Fr2FeTe2 (space group Ibam) by r2SCAN+rVV10 => minimum iron–tellurium bond distance d_min 2.67 Å, minimum francium–tellurium bond distance d_min 3.79 Å
Fe₄Zn (space group Fmmm) by r²SCAN => shortest Fe–Fe distance 2.48 Å, shortest Zn–Zn distance 2.49 Å
Sc₅BeAl₄ (space group P4/mmm) by r²SCAN => minimum scandium–beryllium bond distance d_min 2.74 Å, minimum scandium–aluminum bond distance d_min 2.92 Å
YNp₂O₆ (space group P1̄) by r2SCAN+U => minimum neptunium–oxygen bond distance d_min 2.08 Å, minimum yttrium–oxygen bond distance d_min 2.33 Å
C₂₀H₂₂Cl₂N₂O₆PdS₂ (space group P1̄) by r2SCAN+rVV10 => minimum palladium–chlorine bond distance d_min 2.32 Å
Fe₄PdPt (space group F4̄3m) by r²SCAN => shortest Fe–Fe distance 2.39 Å, minimum iron–palladium bond distance d_min 2.81 Å, minimum iron–platinum bond distance d_min 2.81 Å
Ca₂Mg₂In₂N (space group I4₁/amd) by r²SCAN => minimum magnesium–nitrogen bond distance d_min 2.11 Å, minimum calcium–nitrogen bond distance d_min 2.44 Å, shortest In–In distance 3.00 Å
Mg2ZrS4 (space group P4122) by r²SCAN => minimum magnesium–sulfur bond distance d_min 2.44 Å, minimum zirconium–sulfur bond distance d_min 2.51 Å
Ru-1212 (Sr₂EuCu₂RuO₈) (space group P4/mmm) by r²SCAN => minimum ruthenium–oxygen bond distance d_min 1.92 Å, minimum copper–oxygen bond distance d_min 1.93 Å, minimum europium–oxygen bond distance d_min 2.44 Å, minimum strontium–oxygen bond distance d_min 2.74 Å
Fe₂CoRh₈ (space group C2/m) by r²SCAN => minimum iron–rhodium bond distance d_min 2.61 Å, shortest Rh–Rh distance 2.63 Å, minimum cobalt–rhodium bond distance d_min 2.64 Å
KCdPuTe₃ (space group Cmcm) by r2SCAN+rVV10 => minimum cadmium–tellurium bond distance d_min 2.79 Å, minimum plutonium–tellurium bond distance d_min 3.16 Å, minimum potassium–tellurium bond distance d_min 3.54 Å
Hf2TiPd4P4 (space group Pm) by r²SCAN => minimum palladium–phosphorus bond distance d_min 2.38 Å, minimum titanium–phosphorus bond distance d_min 2.45 Å, minimum hafnium–phosphorus bond distance d_min 2.63 Å
Ba4Sb2O9 (space group P63/m) by r²SCAN => minimum antimony–oxygen bond distance d_min 1.93 Å, minimum barium–oxygen bond distance d_min 2.60 Å
V₉Mn₂ (space group C2/m) by r²SCAN => minimum vanadium–manganese bond distance d_min 2.46 Å, shortest V–V distance 2.49 Å
Li3Ba2US6 (space group C2/m) by r2SCAN+rVV10 => minimum lithium–sulfur bond distance d_min 2.45 Å, minimum uranium–sulfur bond distance d_min 2.62 Å, minimum barium–sulfur bond distance d_min 3.10 Å
Pd₁₂Pt₃Au (space group P4/mmm) by r²SCAN => shortest Pd–Pd distance 2.76 Å, minimum palladium–platinum bond distance d_min 2.76 Å, minimum palladium–gold bond distance d_min 2.78 Å
Mg₅Pt (space group Pmma) by r²SCAN => minimum magnesium–platinum bond distance d_min 2.68 Å
ordered ScMg₀.₅Zn₀.₅Au₂ (space group R3̄m) by r²SCAN => minimum scandium–gold bond distance d_min 2.82 Å, minimum magnesium–gold bond distance d_min 2.83 Å, minimum gold–zinc bond distance d_min 2.86 Å
Mg6Sn5Bi (space group Immm) by r²SCAN => minimum magnesium–tin bond distance d_min 3.12 Å, minimum magnesium–bismuth bond distance d_min 3.17 Å
NiAl₂Se₄ (space group R3̄m) by r2SCAN+rVV10 => minimum aluminum–selenium bond distance d_min 2.31 Å, minimum nickel–selenium bond distance d_min 2.52 Å
Zr₂AuIn (space group P4/mmm) by r²SCAN => minimum zirconium–gold bond distance d_min 2.97 Å, shortest In–In distance 3.14 Å
HoNiSn2 (space group Pnma) by r²SCAN => minimum nickel–tin bond distance d_min 2.48 Å, minimum holmium–nickel bond distance d_min 3.07 Å, minimum holmium–tin bond distance d_min 3.10 Å
Ba2ThPuO6 (space group C2/m) by r2SCAN+U => minimum plutonium–oxygen bond distance d_min 2.24 Å, minimum thorium–oxygen bond distance d_min 2.31 Å, minimum barium–oxygen bond distance d_min 2.69 Å
Rh₂AlSi₂ (space group P3̄m1) by r²SCAN => minimum rhodium–silicon bond distance d_min 2.37 Å, minimum rhodium–aluminum bond distance d_min 2.51 Å